We ran r2SCAN on tetragonal In$_{5}$CoMg (P4/mmm) and found that its atomic volume is 21.9 Å³/atom. When orthorhombic Y$_{4}$PS$_{3}$ (Cmmm) is calculated with r2SCAN, the atomic volume is 21.6 Å³/atom. When monoclinic HfLa$_{2}$Cs$_{2}$Se$_{6}$ (C2/m) is calculated with r2SCAN+rVV10, the atomic volume is 35.6 Å³/atom. When monoclinic AgNiLa$_{3}$ (C2/m) is calculated with r2SCAN, the atomic volume is 27.7 Å³/atom. When rhombohedral Ag$_{9}$Ca$_{2}$Sr (R-3m) is calculated with r2SCAN, the atomic volume is 21.7 Å³/atom. When orthorhombic Ga$_{3}$Co$_{2}$La (Cmcm) is calculated with r2SCAN, the atomic volume is 16.8 Å³/atom. When orthorhombic Np$_{2}$AcLiN$_{4}$ (Cmcm) is calculated with r2SCAN, the atomic volume is 14.9 Å³/atom. We ran r2SCAN on monoclinic Cd$_{2}$Ca$_{3}$P$_{4}$ (C2/m) and found that its atomic volume is 22.3 Å³/atom.